First-principles data

Calculations on Si substituting for Hf at the (011) twin boundary in monoclinic HfO2 (charge 0, one solute atom per 1.13 nm²) with HSE06 (remark: not checked against measurements; the cut leaves faces that lie above the crystal's plain ones) yield an effect of solute on work of separation, per solute atom, Rice-Wang (positive = cohesion-enhancing, negative = embrittling), ground-state solute site on either fracture surface of -0.15 eV.

Calculations on the loss of C2H5 from Al(C2H5)3* to give Al(C2H5)2* + C2H5* on Al-terminated θ-CuAl2(001) already covered by 6.2 C2H5 per nm² (1.46 nm² cell) with harmonic transition-state theory on r2SCAN+rVV10//rev-vdW-DF2 (remark: the same calculation in rev-vdW-DF2 missed its lab check on clean surfaces' barriers; the surface itself rearranges; the layer has a lower arrangement that the search missed; the layer rearranges into a higher form than its reference, and a lower one may exist; may be too fast, as any rise to the separated fragments isn't counted) yield a log10 kf(200 °C) in s⁻¹ of -10.5, a log10 kf(300 °C) in s⁻¹ of -7.2 and a log10 kf(400 °C) in s⁻¹ of -4.9.

With HSE06, we obtain for a Ge dangling bond back-bonded to three Ge atoms near the GeO2/Ge(110) interface (0.7 Å into the Ge from interface 2) (remark: one site in one model; this method failed its lab check on Si and SiC) a 0/-1 CTL with respect to the VBM of Ge of 0.15 eV, a (0/-1) charge transition level below the CBM of Ge of 0.52 eV, a defect level (0/-1) above EV of a-GeO2 of 3.56 eV and an EC − Et (0/-1, a-GeO2) of 1.63 eV.

With HSE06 on r2SCAN geometries, we obtain for an In atom (neighbours O at 2.12, 2.12, 2.15, 2.16 and 2.23 Å; nearest metal Zn at 3.19 Å; 3.91 Å from the defect) at an O vacancy with one H 3.8 Å away (charge 0; as H on metal; the missing O was bonded to 1 In and 2 Zn; the metals nearest to the vacant site are Zn at 1.8 Å, In at 1.9 Å, Zn at 2.1 Å, Zn at 2.5 Å and Zn at 3.2 Å) in low-density amorphous InGaZnO4 (5.24 g/cm³) (remark: a learned potential made the glass; this form is never the stable one in HSE06) a l = 0 component of the spin population in the atom's PAW augmentation sphere of 0.002 electrons, a p-projected spin density integrated over the atomic PAW sphere of 0.001 electrons and a net spin of d character in the atom's projector augmented-wave sphere of 0.000 electrons.

With RPBE//r2SCAN+rVV10, we obtain for the reaction Al(PEt3)* + PEt3(g) → Al(PEt3)2* at the added Al atom (originally bonded to 5 F) on α-AlF3(01-12) + 1 AlF3 (1.92 nm² cell) (remark: not checked against measurements; a state may be metastable) a reaction energy of the ligand uptake step of -0.59 eV.

With r2SCAN molecular dynamics, we obtain for the recoil ejection of MoCl3 from the surface of chlorine-modified monolayer MoS2 with 2.9 Cl per nm² (kick along the outward normal to the group MoCl3 as a whole, which has 2 Mo-S bonds to the surface and whose Mo lies 2.06 Å below the highest atom, 1.40 nm² cell at 0 K, one trajectory after a recoil of 1.534 eV, the departing fragment being the kicked atoms with any ligands that hung on them, less any that have broken away) a surface-ward force on the departing fragment at 45.73 fs of 1.66 eV/Å, a surface-ward force on the departing fragment at 117.92 fs of 1.28 eV/Å and a surface-ward force on the departing fragment at 245.32 fs of -0.39 eV/Å.

Calculations on Ag at the Mo(110)/β-Si3N4(0001) coincidence interface (one solute atom per 1.05 nm², matched at 15:2 surface cells, rotated by 19.5°, Si3N4 strained by 3.6% and 1.5%) with RPBE (remark: the same calculation in r2SCAN missed its lab check; an idealized interface, with no sites tried inside the Si3N4; the fracture surfaces are metastable; the parted face has a broken bond, near which the guest sits; includes a transfer of charge that parted faces wouldn't have) yield a ΔW_sep per solute atom (Rice-Wang), solute on the Si3N4 fracture surface, negative for embrittlement of -0.62 eV.

Calculations on intact adsorbed SnCl4 on bare (0001) surface of α-Al2O3 (coverage 0.73 per nm²) with r2SCAN on r2SCAN+rVV10 geometries (remark: partly dissociated, with a bond stretched by over 18%; at best metastable, as a reacted form is lower) yield an E_vac(with adsorbate) − E_vac(without adsorbate) of 1.08 eV.